| crystal | method | remark | result |
|---|---|---|---|
| Te61Ge22In17 glass | r2SCAN+rVV10 | a learned potential made the glass | mass density ρ_m 5.608 g/cc; Young's modulus (Y) 25.4 GPa; average number of nearest neighbors per atom 3.07; average bond length 2.790 Å; formation energy -0.0980 eV per atom |
| Se55Te22In16As7 glass | r2SCAN+rVV10 | a learned potential made the glass | mass density ρ_m 5.201 g/cc; Young's modulus (Y) 21.5 GPa; average number of nearest neighbors per atom 2.80; average bond length 2.627 Å; formation energy -0.190 eV per atom |
| SiO2 glass | r2SCAN+rVV10 | a learned potential made the glass | mass density ρ_m 2.171 g/cc; ⟨CN_cation⟩ 4.01; average bond length 1.621 Å; formation energy -2.97 eV per atom |
| Si0.66B0.34O0.56N0.84 glass | r2SCAN+rVV10 | a learned potential made the glass | mass density ρ_m 2.538 g/cc; Young's modulus (Y) 147 GPa; ⟨CN_cation⟩ 3.66; average bond length 1.629 Å; formation energy -1.62 eV per atom |
| Nb2O5-GeO2-Bi2O3-TeO2 glass (molar ratio 14.7:15.3:2.9:67.1) | r2SCAN+rVV10 | a learned potential made the glass | mass density ρ_m 5.308 g/cc; Young's modulus (Y) 56.6 GPa; ⟨CN_cation⟩ 4.62; average bond length 1.968 Å; formation energy -1.68 eV per atom |
| non-crystalline Fe76Co14B10 | DFT-r2SCAN | a learned potential made the glass | mass density ρ_m 7.664 g/cc; average number of nearest neighbors per atom 12.5; average bond length 2.522 Å; formation energy 0.0593 eV per atom |
| Al2O3-SiO2 glass (molar ratio 85.2:14.8) | r2SCAN+rVV10 | a learned potential made the glass | mass density ρ_m 3.189 g/cc; Young's modulus (Y) 164 GPa; ⟨CN_cation⟩ 4.62; average bond length 1.805 Å; formation energy -3.20 eV per atom |
| Te66As34 glass | r2SCAN+rVV10 | a learned potential made the glass | mass density ρ_m 5.462 g/cc; Young's modulus (Y) 19.7 GPa; average number of nearest neighbors per atom 2.44; formation energy 0.120 eV per atom |
| amorphous In50Zn35Sn10Zr5 oxide | r2SCAN+rVV10 | a learned potential made the glass | mass density ρ_m 6.414 g/cc; Young's modulus (Y) 108 GPa; ⟨CN_cation⟩ 5.21; average bond length 2.096 Å; formation energy -1.82 eV per atom |
| Ge44Se39Sb17 glass | r2SCAN+rVV10 | a learned potential made the glass | mass density ρ_m 5.072 g/cc; Young's modulus (Y) 36.0 GPa; average number of nearest neighbors per atom 3.09; average bond length 2.536 Å; formation energy -0.0540 eV per atom |
| Si0.64Al0.3Ti0.06O1.66N0.13 glass | a learned potential | - | ρ_mass 2.450 g/cc; number density (ρ_N) 71.80 atoms/nm³; ⟨CN_cation⟩ 4.097 |
| HfO2-Al2O3-ZrO2 glass (molar ratio 79.5:13.6:6.8) | r2SCAN+rVV10 | a learned potential made the glass | mass density ρ_m 8.114 g/cc; Young's modulus (Y) 158 GPa; ⟨CN_cation⟩ 6.04; average bond length 2.057 Å; formation energy -3.62 eV per atom |
| In2O3/Ga2O3-doped SnO2 glass (15 mol% In2O3 and 4.8 mol% Ga2O3) | r2SCAN+rVV10 | a learned potential made the glass | mass density ρ_m 6.642 g/cc; Young's modulus (Y) 122 GPa; ⟨CN_cation⟩ 5.81; average bond length 2.083 Å; formation energy -1.78 eV per atom |
| SiO2-GeO2-MgO glass (molar ratio 71:21:8) | r2SCAN+rVV10 | a learned potential made the glass | mass density ρ_m 2.627 g/cc; Young's modulus (Y) 66.1 GPa; ⟨CN_cation⟩ 4.05; average bond length 1.682 Å; formation energy -2.68 eV per atom |
| Si0.66Al0.22B0.12O0.88N0.64 glass | r2SCAN+rVV10 | a learned potential made the glass | mass density ρ_m 2.616 g/cc; Young's modulus (Y) 131 GPa; ⟨CN_cation⟩ 3.90; average bond length 1.691 Å; formation energy -2.08 eV per atom |
| Si0.68Al0.25Y0.07O1.5N0.22 glass | a learned potential | - | ρ_mass 2.678 g/cc; number density (ρ_N) 74.25 atoms/nm³; ⟨CN_cation⟩ 4.211 |
| non-crystalline Fe48Ta20Co18B14 | DFT-r2SCAN | a learned potential made the glass | mass density ρ_m 10.43 g/cc; average number of nearest neighbors per atom 12.3; average bond length 2.576 Å; formation energy 0.0266 eV per atom |
| Se78Sb17Ge5 glass | r2SCAN+rVV10 | a learned potential made the glass | mass density ρ_m 4.638 g/cc; Young's modulus (Y) 13.8 GPa; average bond length 2.490 Å; formation energy -0.0554 eV per atom |
| S76Se19Ge5 glass | r2SCAN+rVV10 | a learned potential made the glass | mass density ρ_m 2.526 g/cc; Young's modulus (Y) 9.32 GPa; average number of nearest neighbors per atom 2.10; average bond length 2.150 Å; formation energy 0.0479 eV per atom |
| amorphous In69Hf21W10 oxide | r2SCAN+rVV10 | a learned potential made the glass | mass density ρ_m 7.458 g/cc; Young's modulus (Y) 108 GPa; ⟨CN_cation⟩ 5.80; average bond length 2.114 Å; formation energy -2.29 eV per atom |
| amorphous In28Hf27Sn24Al21 oxide | r2SCAN+rVV10 | a learned potential made the glass | mass density ρ_m 7.003 g/cc; Young's modulus (Y) 139 GPa; ⟨CN_cation⟩ 5.80; average bond length 2.064 Å; formation energy -2.62 eV per atom |
| amorphous Ge22In13Te42Se23 | r2SCAN+rVV10 | a learned potential made the glass | mass density ρ_m 5.364 g/cc; Young's modulus (Y) 24.7 GPa; average number of nearest neighbors per atom 3.01; average bond length 2.677 Å; formation energy -0.153 eV per atom |
| amorphous Co68Nb18Fe14 | DFT-r2SCAN | a learned potential made the glass | mass density ρ_m 8.729 g/cc; average number of nearest neighbors per atom 12.6; average bond length 2.605 Å; formation energy 0.0637 eV per atom |
| non-crystalline Co65P19Ta16 | DFT-r2SCAN | a learned potential made the glass | mass density ρ_m 10.28 g/cc; average number of nearest neighbors per atom 12.1; average bond length 2.557 Å; formation energy -0.196 eV per atom |